Calculated properties

Formula  Space group  System  experimental value  Theory  Remark  Highest zone-center phonon frequency [cm-1]
HgSiF6  R-3  -  -  PET-MAD-S 1.6 (machine-learned potential)  without LO-TO splitting  684
alpha-GeTe  -  uniaxial strain ∥ [11-20]: +2%  unstrained GeTe (rhombohedral, R3m): highest zone-centre phonon = 122 cm⁻¹ (A1 mode, Raman)  r2SCAN  without LO-TO splitting  154
Al5P3As2  Cm  at 2 GPa  -  r2SCAN  without LO-TO splitting  449
Mg7S3SeTe3  R3m  -  -  PBEsol  without LO-TO splitting  380
Ga3Al2P2Sb3  R3m, No. 160  -  -  PBEsol  without LO-TO splitting  417
Pd2InAl  P4/mmm  -  -  PBEsol  without LO-TO splitting  286
Bi2STeCl2  P3m1, No. 156  uniaxial strain ∥ [0001]: +2%  -  HSE06+D3  without LO-TO splitting  253
AuRhSe2  R-3m  -  -  PET-OMat-S (machine-learned potential)  without LO-TO splitting  275